First-principles data

| Crystal | System | Theory | Remark | Result |
|---|---|---|---|---|
| GeSe (amorphous) | one Ar atom, at one cell's bottleneck, in a ring of 7 Ge and 6 Se atoms, centred 2.15 Å from the nearest atom of the undisturbed glass, closest contact Ar to Ge 2.80 Å | transition-state theory on r2SCAN+rVV10 | not checked against measurements; a learned potential made the glass; bonds of the glass change; uncertain by an order of magnitude or more; a real film may be far more permeable | log10 of the permeability in mol/(m s Pa) (that cell's, dilute gas, 25 °C) -56.3; log10 of the permeability in mol/(m s Pa) (that cell's, dilute gas, 200 °C) -40.7; log10 of the permeability in mol/(m s Pa) (that cell's, dilute gas, 400 °C) -32.7 |
| borosilicate glass with an atomic ratio B:Si = 4:15 (modeled as Si30B8O72) | one CO2 molecule, at one cell's bottleneck, in a ring of 6 Si, 2 B and 8 O atoms, centred 1.98 Å from the nearest atom of the undisturbed glass, closest contact C to O 2.32 Å | transition-state theory on r2SCAN+rVV10 | not checked against measurements; the glass is a bond-switching model; may hold only below about 10^4 Pa; uncertain by an order of magnitude or more; a real film may be far more permeable | log10 of the permeability in mol/(m s Pa) (that cell's, dilute gas, 25 °C) -28.9 |
| GeS2 (amorphous) | one NH3 molecule, at the bottleneck of one simulation cell, centered 2.67 Å from the nearest atom of the unperturbed glass, shortest guest–host contact H···S 2.60 Å | transition-state theory on r2SCAN+rVV10 | not checked against measurements; a learned potential made the glass; one of the path's saddles is unconfirmed, so the barrier may be too low; a lower path may be missing; uncertain by an order of magnitude or more; a real film may be far more permeable | log10 of the permeability in mol/(m s Pa) (that cell's, dilute gas, 200 °C) -14.8; log10 of the permeability in mol/(m s Pa) (that cell's, dilute gas, 400 °C) -14.6 |
| HfAl2O5 (amorphous) | one Ne atom | transition-state theory on r2SCAN+rVV10 | not checked against measurements; a learned potential made the glass; uncertain by an order of magnitude or more; a real film may be far more permeable; in some cells the top is approximate, as no saddle converged, or what the saddle joins is unconfirmed, or the barrier is only a lower bound for its path | log10 of the permeability in mol/(m s Pa) (dilute gas, 25 °C, median over 5 cells) -62.3; log10 of the permeability in mol/(m s Pa) (dilute gas, 200 °C, median over 5 cells) -44.5; log10 of the permeability in mol/(m s Pa) (dilute gas, 400 °C, median over 5 cells) -35.5 |